First-principles data

Formula & Symmetry & Method & Result \\
\hline
PdZn8 & I4/mmm & DFT-r2SCAN & absorption cross section per unit volume of a small sphere in water from 400 to 700 nm 12 μm²/μm³; absorption cross section per unit volume of a small sphere in water from 700 to 1350 nm 2.2 μm²/μm³ \\
Y$_3$RhCu$_3$ & C2/m & DFT-r2SCAN & plasma energy 3.16 eV; rms Fermi velocity ⟨v_F²⟩^(1/2) 3.51 ×10⁵ m/s; ρλ 18.6 ×10⁻¹⁶ Ω m²; min. plasma freq. 2.45 eV; ω$_p$,max 3.76 eV; resistivity scaling figure of merit ρλ for the best axis 13.3 ×10⁻¹⁶ Ω m² \\
Y$_2$Au$_5$Al$_8$Si$_2$ & Cmmm & DFT-r2SCAN & rigidity modulus 46.3 GPa; E-modulus 123 GPa; negative ratio of transverse to axial strain 0.32; theoretical density 7.49 g cm⁻³; bulk modulus 114 GPa; Ranganathan–Ostoja-Starzewski anisotropy index 0.29 \\
Ca$_3$YAg$_4$ & P4/mmm & DFT-r2SCAN & reflectivity (450 nm) 45 %; reflectivity (550 nm) 57 %; reflectivity (633 nm) 59 %; reflectivity (650 nm) 59 % \\